DFT results

| Crystal | Symmetry | Functional | Remark | Aggregate shear-wave velocity VS [km s⁻¹] | Debye temperature from elastic constants [K] |
|---|---|---|---|---|---|
| IrCdRbBr4Cl2 | #5 | MACE-MPA-0+D3(BJ) (machine-learned potential) | - | 1.143 | 119.3 |
| ordered Ta0.5Nb2.5Fe | #139 | GGA-PBEsol | - | 2.471 | 330.4 |
| ordered Ba0.75Ca0.25Te | #65 | optB88-vdW | - | 1.972 | 189.3 |
| MgCdSi2SbP3 | P1 | PET-OMat-S (machine-learned potential) | - | 2.938 | 340.6 |
| Sc2Se3 | C2/m | GAM | - | 2.357 | 265.5 |
| NaHgBiS4 | I-4 | GGA-PBEsol | doubtful: two programs disagree under PBEsol | 0.638 | 69.91 |
| Al5GaSb6 | #21 | GGA-PBEsol | - | 2.564 | 275.8 |
| Ta4GeP3 | #5 | GGA-PBEsol | - | 3.105 | 409.2 |
| MgHg2S3 | Imm2 | GGA-PBEsol | - | 1.657 | 192.1 |
| Mn3TaGe2C2 | #156 | GGA-PBEsol | - | 3.154 | 464.5 |
| Bi2ZnMg2CaN6 | #1 | GGA-PBEsol | - | 2.614 | 353.3 |
| Bi2TeO6 | #68 | GGA-PBEsol | - | 2.064 | 285.3 |
| Zn2Cd2Mg2TeSe5 | #6 | PET-OMat-S (machine-learned potential) | - | 1.919 | 211.1 |
| Cu6Ir2Hg3Mg | #160 | PET-MAD-S 1.6 (machine-learned potential) | - | 1.889 | 256.6 |
| GaIn4Sb3Te3 | #25 | GGA-PBEsol | - | 1.667 | 170.6 |
| ordered MgTe0.25S0.75 | #8 | PET-MAD-S 1.6 (machine-learned potential) | - | 2.598 | 296.6 |
| Zn3SiGe2P6 | C2 | B3LYP | - | 3.806 | 457.6 |
| Al3N2As | #8 | GGA-PBEsol | - | 4.133 | 571.0 |
| ZnNaP | #194 | GGA-PBEsol | - | 3.004 | 366.6 |
| AuRbCsSb | #11 | GGA-PBEsol | - | 1.039 | 102.8 |
| TiIn2F6 | #12 | r²SCAN | doubtful: it relaxed to a cell whose proportions differ from the given one's by over 8% | 1.210 | 153.5 |
| Ga3Al3Ni2Ru4 | #139 | PET-OMat-S (machine-learned potential) | - | 3.189 | 447.5 |
| Ir2CoScB2 | #66 | HSE | - | 3.312 | 481.6 |
| GaAlMnTi | #139 | r²SCAN | doubtful | 3.592 | 481.4 |
| Ga2Sb2TeS3Se2 | #1 | GGA-PBEsol | - | 1.511 | 165.9 |
| Ni3CoMn | #8 | MEAM (force field) | - | 2.977 | 443.2 |
| ZnCa2Sr3N3Cl3 | #8 | PET-MAD-S 1.6+D3(BJ) (machine-learned potential) | - | 3.097 | 376.8 |
| In4SiGe3P4 | #8 | GGA-PBEsol | - | 2.800 | 320.0 |
| Ca6La3SrBa2 | #107 | PET-OMat-S (machine-learned potential) | - | 1.717 | 159.5 |
| Au8Mn3Ti | #71 | MACE-MPA-0 (machine-learned potential) | - | 1.834 | 237.4 |
| GaIn3Au2Ti2 | #69 | PET-MAD-S 1.6 (machine-learned potential) | - | 1.852 | 234.3 |
| KNaYScS4 | P2/m | GGA-PBEsol | - | 3.226 | 376.7 |